DFT results

crystal & space group & method & remark & formation energy [eV per atom] \\
\hline
Al$_{4}$P$_{2}$AsSb & Pmm2, no. 25 & r2SCAN meta-GGA & - & -0.55 \\
CdMgSr$_{4}$P$_{2}$As$_{2}$ & Pm, no. 6 & r2SCAN meta-GGA & - & -1.13 \\
TiZrSnS6 & Cm & HSE06+D3(BJ) & - & -1.31 \\
InSr$_{2}$O$_{3}$F & P4/nmm, no. 129 & r2SCAN+rVV10 & doubtful: it includes the strain energy of another functional's geometry & -2.89 \\
NiTaF6 & Fm-3m & r2SCAN+rVV10 & doubtful & -2.83 \\
IrMoGe & F-43m, no. 216 & PBEsol+SOC & - & -0.12 \\
HgBeZn2S2Se2 & P2 & DFT-LDA & - & -0.65 \\
ordered Zn$_{0.5}$Hg$_{0.5}$S & Pmn2$_{1}$, no. 31 & AM05 & - & -0.44 \\